Simulation summary

DFT (r2SCAN) predicts that the (201) surface of CaLu2O4 (Pnma) (remark: may be polar) has a surface energy of 1.38 J/m². DFT (r2SCAN) gives the (111) orthorhombic PdCd6 surface (Cmcm, orthorhombic) a surface energy of 0.73 J/m². DFT (r2SCAN) predicts that the (11-20) surface of TlAs (P63mc) has a surface energy of 0.31 J/m². r2SCAN+rVV10 predicts that the (102) surface of chalcopyrite CuAlS2 (I-42d) has a surface energy of 0.86 J/m². DFT (r2SCAN) predicts that the (103) surface of KAlSb4 (Pnma) (remark: perhaps lowered by a distortion) has a surface energy of 0.45 J/m². DFT (r2SCAN) gives the (10-12) trigonal TlBaIO6 surface (P312, trigonal) (remark: may be polar) a surface energy of 0.83 J/m². r2SCAN+rVV10 predicts that the (10-14) rhombohedral Ca2AsBr surface (R-3m, rhombohedral) has a surface energy of 0.55 J/m². DFT (r2SCAN) gives the (110) surface of Ba2GeAs2 (P21/c) a surface energy of 0.52 J/m².